Calculated properties

melt-quenched amorphous InGaZnO$_4$ (quench rate 270 K/ps), O atom (bonded to 1 In, 1 Ga and 1 Zn at 1.86 to 2.22 Å), quenched sample no. 7, free of defects by r2SCAN with semicore states (remark: such values missed their lab check; a learned potential made the glass) => C_Q(¹⁷O) 3.93 MHz